{"compound": "Pt", "space_group": "Fm-3m", "system": "kink in the A step (close-packed, with a square microfacet) on the (111) surface, unreconstructed, from the vicinal (9 7 13) surface with kinks 6.9 Å apart and terraces 9.3 Å wide, for the Pt atom with 6 neighbours within 3.32 Å", "method": "GGA-PBEsol", "displacement u⊥ from the bulk lattice site (normal to the vicinal plane, positive outwards) [angstrom]": -0.22, "average change from bulk in the lengths of bonds to neighboring atoms [%]": -3.9, "mean energy of the filled d states (EF set to zero) [eV]": -2.54}
{"compound": "ZnCu(100) slab", "space_group": "#221", "system": "17.5 Å slab, relaxed in the 1×1 cell, cut between atomic planes 1.46 Å apart, with Zn outermost on one side and Cu on the other, on the side cut with Cu outermost, for the outermost Cu atom", "method": "r²SCAN", "z − z_bulk (z along the outward surface normal) [angstrom]": -0.10, "displacement parallel to the surface from the ideal bulk site [angstrom]": 0.00, "Bader charge [e]": -0.09, "shortest copper-zinc distance [angstrom]": 2.459}
{"compound": "titanium dioxide (TiO₂)", "space_group": "#141", "system": "(110) face, anatase structure, 16.0 Å slab, relaxed in the 1×1 cell, cut between atomic planes 1.34 Å apart, with Ti and O outermost on both sides, for the O atom 1.27 Å below the outermost atom", "method": "r²SCAN", "remark": "may depend on the slab's thickness; the clean faces are a reconstruction, which may need heat to form", "z − z_bulk (z along the outward surface normal) [angstrom]": -0.06, "displacement parallel to the surface from the ideal bulk site [angstrom]": 0.39, "Bader charge [e]": -1.20, "shortest oxygen-titanium distance [angstrom]": 1.849}
{"compound": "Ta", "space_group": "Im-3m", "system": "kink in the step along [001] on the (110) surface, unreconstructed, from the vicinal (10 5 -1) surface with kinks 8.2 Å apart and terraces 7.0 Å wide, for the Ta atom with 7 neighbours within 3.41 Å", "method": "GGA-PBEsol", "displacement u⊥ from the bulk lattice site (normal to the vicinal plane, positive outwards) [angstrom]": -0.31, "average change from bulk in the lengths of bonds to neighboring atoms [%]": -4.8, "mean energy of the filled d states (EF set to zero) [eV]": -1.53}
{"compound": "BaTiO3", "space_group": "P4mm", "system": "(001) surface, tetragonal perovskite structure, 16.5 Å slab, relaxed in the 1×1 cell, cut between atomic planes 1.97 Å apart, with O outermost on one side and Ba on the other, on the side cut with O outermost, for the O atom 2.01 Å below the outermost atom", "method": "r²SCAN", "remark": "in r2SCAN the structure is unstable, or nearly so, even before it's strained; may depend on the slab's thickness", "z − z_bulk (z along the outward surface normal) [angstrom]": -0.11, "displacement parallel to the surface from the ideal bulk site [angstrom]": 0.03, "Bader charge [e]": -1.27, "shortest oxygen-titanium distance [angstrom]": 1.847}
{"compound": "lithium niobate (LiNbO₃)", "space_group": "#161", "system": "(101̄0) face, LiNbO3-type structure, 13.3 Å slab, relaxed in the 1×1 cell, cut between atomic planes 1.13 Å apart, with O outermost on both sides, on one of the slab's two faces, for the Nb atom 1.28 Å below the outermost atom", "method": "r²SCAN", "remark": "a lower magnetic state may have been missed; a lower structure may be missing; may depend on the slab's thickness", "z − z_bulk (z along the outward surface normal) [angstrom]": -0.33, "displacement parallel to the surface from the ideal bulk site [angstrom]": 0.22, "Bader charge [e]": 2.64, "shortest niobium-oxygen distance [angstrom]": 1.763}
{"compound": "iron platinum (FePt)", "space_group": "#123", "system": "(001) face, L10 structure, 18.6 Å slab, relaxed in the 1×1 cell, cut between atomic planes 1.86 Å apart, with Fe outermost on one side and Pt on the other, on the side cut with Pt outermost, for the Fe atom 1.75 Å below the outermost atom", "method": "GGA-PBEsol", "z − z_bulk (z along the outward surface normal) [angstrom]": 0.01, "displacement parallel to the surface from the ideal bulk site [angstrom]": 0.00, "Bader charge [e]": 0.70, "shortest iron-platinum distance [angstrom]": 2.584, "magnetic moment on the atom [μB]": 2.91}
{"compound": "platinum diselenide (PtSe₂)", "space_group": "#164", "system": "(0001) face, 1T polytype, 21.2 Å slab, relaxed in the 1×1 cell, cut between atomic planes 2.70 Å apart, with Se outermost on both sides, for the outermost Se atom", "method": "r2SCAN+rVV10", "z − z_bulk (z along the outward surface normal) [angstrom]": 0.02, "displacement parallel to the surface from the ideal bulk site [angstrom]": 0.00, "Bader charge [e]": -0.09, "shortest selenium-platinum distance [angstrom]": 2.522}
{"compound": "BN", "space_group": "F-43m", "system": "(100) surface, 18.0 Å slab, relaxed in the 1×1 cell, cut between atomic planes 0.90 Å apart, with B outermost on one side and N on the other, on the side cut with N outermost, for the N atom 1.72 Å below the outermost atom", "method": "r²SCAN", "remark": "may depend on the slab's thickness", "z − z_bulk (z along the outward surface normal) [angstrom]": -0.02, "displacement parallel to the surface from the ideal bulk site [angstrom]": 0.01, "Bader charge [e]": -2.13, "shortest nitrogen-boron distance [angstrom]": 1.549, "magnetic moment on the atom [μB]": 0.04}
{"compound": "TiSi2", "space_group": "P6222", "system": "(01-12) surface, C40 structure, 15.3 Å slab, relaxed in the 1×1 cell, cut between atomic planes 0.44 Å apart, with 1 Si per cell outermost on one side and 2 Si per cell on the other, on the side cut with 2 Si per cell outermost, for the Si atom 0.55 Å below the outermost atom", "method": "r²SCAN", "remark": "r2SCAN probably overstates the clean faces' magnetism", "z − z_bulk (z along the outward surface normal) [angstrom]": 0.21, "displacement parallel to the surface from the ideal bulk site [angstrom]": 1.31, "Bader charge [e]": -0.48, "closest Si–Si separation [angstrom]": 2.326}
{"compound": "Cu", "space_group": "Fm-3m", "system": "kink in the step along [1-10] on the (110) surface, unreconstructed, from the vicinal (10 11 -2) surface with kinks 10.1 Å apart and terraces 9.4 Å wide, mean over the Cu atoms with 7 neighbours within 3.03 Å", "method": "GGA-PBEsol", "displacement u⊥ from the bulk lattice site (normal to the vicinal plane, positive outwards) [angstrom]": -0.10, "average change from bulk in the lengths of bonds to neighboring atoms [%]": -1.8, "mean energy of the filled d states (EF set to zero) [eV]": -2.40}
{"compound": "aluminum (Al)", "space_group": "#225", "system": "kink in a ledge lying along [011] on the (100) surface plane, unreconstructed, from the vicinal (29 -5 3) surface with kinks 11.4 Å apart and terraces 10.3 Å wide, mean over the Al atoms with 7 neighbours within 3.41 Å", "method": "GGA-PBEsol", "displacement u⊥ from the bulk lattice site (normal to the vicinal plane, positive outwards) [angstrom]": -0.09, "average change from bulk in the lengths of bonds to neighboring atoms [%]": -1.3}
{"compound": "RuAl", "space_group": "Pm-3m", "system": "kink in the step along [1-11] on the (110) surface, unreconstructed, from the vicinal (10 7 -2) surface with kinks 12.0 Å apart and terraces 8.9 Å wide, the sort of kink that has 0.5 more Al atoms than the crystal and its terraces would have, mean over the Al atoms with 10 neighbours within 3.09 Å", "method": "GGA-PBEsol", "displacement u⊥ from the bulk lattice site (normal to the vicinal plane, positive outwards) [angstrom]": -0.03, "average change from bulk in the lengths of bonds to neighboring atoms [%]": -0.5}
{"compound": "silicon nitride (Si₃N₄)", "space_group": "#176", "system": "(112̄1) face, β-Si3N4-type structure, 13.8 Å slab, relaxed in the 1×1 cell, a corrugated cut whose sides interlock by 0.52 Å, with Si outermost on both sides, for the Si atom 0.67 Å below the outermost atom", "method": "r²SCAN", "remark": "a lower structure may be missing; may depend on the slab's thickness", "z − z_bulk (z along the outward surface normal) [angstrom]": -1.30, "displacement parallel to the surface from the ideal bulk site [angstrom]": 0.39, "Bader charge [e]": 2.99, "shortest silicon-nitrogen distance [angstrom]": 1.687}
{"compound": "rhodium (Rh)", "space_group": "#225", "system": "A-step kink (close-packed edge, square microfacet) on (111) terraces, unreconstructed, from the vicinal (659) surface with kinks 9.3 Å apart and terraces 8.8 Å wide, mean over the Rh atoms with 9 neighbours within 3.20 Å", "method": "GGA-PBEsol", "displacement u⊥ from the bulk lattice site (normal to the vicinal plane, positive outwards) [angstrom]": -0.07, "average change from bulk in the lengths of bonds to neighboring atoms [%]": -0.9, "mean energy of the filled d states (EF set to zero) [eV]": -2.61}
{"compound": "cobalt (Co)", "space_group": "#194", "system": "step along the [12̄10] direction, of the type produced by an offcut toward (101̄0), on the (101̄1)-oriented surface, unreconstructed, terrace ending in a close pair of planes, one layer high, from the vicinal (40-43) surface with terraces 17.0 Å wide, second lowest-energy edge termination in PBEsol, whose least coordinated atom is Co with 6 neighbours, mean over the Co atoms with 9 neighbours within 2.92 Å", "method": "GGA-PBEsol", "displacement u⊥ from the bulk lattice site (normal to the vicinal plane, positive outwards) [angstrom]": -0.03, "average change from bulk in the lengths of bonds to neighboring atoms [%]": -0.5, "mean energy of the filled d states (EF set to zero) [eV]": -2.02, "magnetic moment on the atom [μB]": 1.70}
{"compound": "cobalt monosilicide (CoSi)", "space_group": "#198", "system": "(110) face, B20 structure, 15.5 Å slab, relaxed in the 1×1 cell, cut between atomic planes 0.39 Å apart, with Si outermost on both sides, for the Si atom 0.56 Å below the outermost atom", "method": "r²SCAN", "remark": "r2SCAN probably overstates the clean faces' magnetism", "z − z_bulk (z along the outward surface normal) [angstrom]": -0.01, "displacement parallel to the surface from the ideal bulk site [angstrom]": 0.07, "Bader charge [e]": 0.31, "shortest silicon-cobalt distance [angstrom]": 2.245, "magnetic moment on the atom [μB]": 0.02}
{"compound": "palladium silicide (Pd₂Si)", "space_group": "#189", "system": "(101̄0) face, Fe2P-type structure, 16.8 Å slab, relaxed in the 1×1 cell, cut between atomic planes 1.49 Å apart, with Pd and Si outermost on one side and Pd on the other, on the side cut with Pd outermost, for the Pd atom 1.60 Å below the outermost atom", "method": "r²SCAN", "remark": "may depend on the slab's thickness; the slab may have begun to change phase, so it may depend on the thickness", "z − z_bulk (z along the outward surface normal) [angstrom]": 0.00, "displacement parallel to the surface from the ideal bulk site [angstrom]": 0.32, "Bader charge [e]": -0.60, "shortest palladium-silicon distance [angstrom]": 2.401}
{"compound": "tantalum trialuminide (TaAl₃)", "space_group": "#139", "system": "(110) face, D022 structure, 16.3 Å slab, relaxed in the 1×1 cell, cut between atomic planes 1.36 Å apart, with Al outermost on one side and Ta and Al on the other, on the side cut with Ta and Al outermost, for the Al atom 1.34 Å below the outermost atom", "method": "r²SCAN", "z − z_bulk (z along the outward surface normal) [angstrom]": 0.11, "displacement parallel to the surface from the ideal bulk site [angstrom]": 0.00, "Bader charge [e]": 0.78, "closest Al–Al separation [angstrom]": 2.71}
{"compound": "molybdenum (Mo)", "space_group": "#229", "system": "kink in a ledge lying along [1̄11] on the (211) surface plane, unreconstructed, from the vicinal (15 7 10) surface with kinks 8.1 Å apart and terraces 11.6 Å wide, for the Mo atom with 9 neighbours within 3.25 Å", "method": "GGA-PBEsol", "displacement u⊥ from the bulk lattice site (normal to the vicinal plane, positive outwards) [angstrom]": -0.13, "average change from bulk in the lengths of bonds to neighboring atoms [%]": -2.0, "mean energy of the filled d states (EF set to zero) [eV]": -2.33}
{"compound": "CuPd", "space_group": "Pm-3m", "system": "(100) surface, 17.9 Å slab, relaxed in the 1×1 cell, cut between atomic planes 1.49 Å apart, with Cu outermost on one side and Pd on the other, on the side cut with Pd outermost, for the Cu atom 1.46 Å below the outermost atom", "method": "r²SCAN", "z − z_bulk (z along the outward surface normal) [angstrom]": -0.02, "displacement parallel to the surface from the ideal bulk site [angstrom]": 0.00, "Bader charge [e]": 0.28, "shortest copper-palladium distance [angstrom]": 2.562}
{"compound": "copper dialuminide (CuAl₂)", "space_group": "#140", "system": "(110) face, C16 structure, 16.9 Å slab, relaxed in the 1×1 cell, cut between atomic planes 1.35 Å apart, with 1 Al per cell outermost on one side and 2 Al per cell on the other, on the side cut with 1 Al per cell outermost, for the outermost Al atom", "method": "r²SCAN", "z − z_bulk (z along the outward surface normal) [angstrom]": -0.35, "displacement parallel to the surface from the ideal bulk site [angstrom]": 0.00, "Bader charge [e]": 1.10, "shortest aluminum-copper distance [angstrom]": 2.48}
{"compound": "nickel (Ni)", "space_group": "#225", "system": "kink on the close-packed B-type step (triangular microfacet) on the (111) surface, unreconstructed, from the vicinal (9 11 5) surface with kinks 6.1 Å apart and terraces 7.1 Å wide, for the Ni atom with 10 neighbours within 2.94 Å", "method": "GGA-PBEsol", "displacement u⊥ from the bulk lattice site (normal to the vicinal plane, positive outwards) [angstrom]": 0.03, "average change from bulk in the lengths of bonds to neighboring atoms [%]": -0.3, "mean energy of the filled d states (EF set to zero) [eV]": -1.92, "magnetic moment on the atom [μB]": 0.65}
{"compound": "tungsten (W)", "space_group": "#229", "system": "kink in a ledge lying along [001] on the (110) surface plane, unreconstructed, from the vicinal (14 7 -1) surface with kinks 11.0 Å apart and terraces 6.7 Å wide, mean over the W atoms with 10 neighbours within 3.28 Å", "method": "GGA-PBEsol", "displacement u⊥ from the bulk lattice site (normal to the vicinal plane, positive outwards) [angstrom]": -0.06, "average change from bulk in the lengths of bonds to neighboring atoms [%]": -1.6, "mean energy of the filled d states (EF set to zero) [eV]": -2.58}
{"compound": "hafnium carbide (HfC)", "space_group": "#225", "system": "(100) face, 16.2 Å slab, relaxed in the 1×1 cell, cut between atomic planes 2.32 Å apart, with Hf and C outermost on both sides, for the Hf atom 2.35 Å below the outermost atom", "method": "r²SCAN", "z − z_bulk (z along the outward surface normal) [angstrom]": -0.02, "displacement parallel to the surface from the ideal bulk site [angstrom]": 0.00, "Bader charge [e]": 2.01, "shortest hafnium-carbon distance [angstrom]": 2.286}
{"compound": "Ga2O3", "space_group": "C2/m", "system": "(010) surface, β-gallia-type structure, axes b < c < a, β = 104°, 13.7 Å slab, relaxed in the 1×1 cell, a cut that shares one atomic plane's atoms between the two sides, with Ga and O outermost on both sides, for the O atom 0.11 Å below the outermost atom", "method": "r²SCAN", "remark": "a lower structure may be missing; may depend on the slab's thickness; the clean faces are a reconstruction, which may need heat to form", "z − z_bulk (z along the outward surface normal) [angstrom]": 0.05, "displacement parallel to the surface from the ideal bulk site [angstrom]": 0.64, "Bader charge [e]": -1.26, "shortest oxygen-gallium distance [angstrom]": 1.889}
{"compound": "titanium carbide (TiC)", "space_group": "#225", "system": "(211) face, 15.9 Å slab, relaxed in the 1×1 cell, a cut that shares one atomic plane's atoms between the two sides, with C outermost on one side and Ti on the other, on the side cut with Ti outermost, for the Ti atom 1.69 Å below the outermost atom", "method": "r²SCAN", "remark": "may depend on the slab's thickness; r2SCAN probably overstates the clean faces' magnetism; the clean faces are a reconstruction, which may need heat to form", "z − z_bulk (z along the outward surface normal) [angstrom]": -0.09, "displacement parallel to the surface from the ideal bulk site [angstrom]": 0.06, "Bader charge [e]": 1.67, "shortest titanium-carbon distance [angstrom]": 2.042, "magnetic moment on the atom [μB]": 0.18}
{"compound": "iridium (Ir)", "space_group": "#225", "system": "A-step kink (close-packed edge, square microfacet) on (111) terraces, unreconstructed, from the vicinal (9 7 13) surface with kinks 6.8 Å apart and terraces 9.1 Å wide, mean over the Ir atoms with 10 neighbours within 3.25 Å", "method": "GGA-PBEsol", "displacement u⊥ from the bulk lattice site (normal to the vicinal plane, positive outwards) [angstrom]": 0.06, "average change from bulk in the lengths of bonds to neighboring atoms [%]": 0.1, "mean energy of the filled d states (EF set to zero) [eV]": -3.27}
{"compound": "tantalum nitride (TaN)", "space_group": "#189", "system": "(112̄0) face, ε-phase structure, 15.6 Å slab, relaxed in the 1×1 cell, cut between atomic planes 1.58 Å apart, with N outermost on one side and Ta on the other, on the side cut with Ta outermost, for the outermost N atom", "method": "r²SCAN", "remark": "may depend on the slab's thickness; r2SCAN probably overstates the clean faces' magnetism; the clean faces are a reconstruction, which may need heat to form", "z − z_bulk (z along the outward surface normal) [angstrom]": 1.57, "displacement parallel to the surface from the ideal bulk site [angstrom]": 0.27, "Bader charge [e]": -1.65, "shortest nitrogen-tantalum distance [angstrom]": 2.103}